Computed values

Task: estimate the r2SCAN+rVV10 result for the point defect Au$_\text{Sb}$ in BiSbTe$_3$ (P2/m, monoclinic) (chemically ordered alloy).
Answer: Bader charge on Au for defect charge state q = -2 -0.26 e